GGA-PBEsol predicts that Li$_{6}$AsO$_{5}$Cl (space group F$\bar{4}$3m, #216) has a ΔE$_{f}$ of -1.9 eV per atom.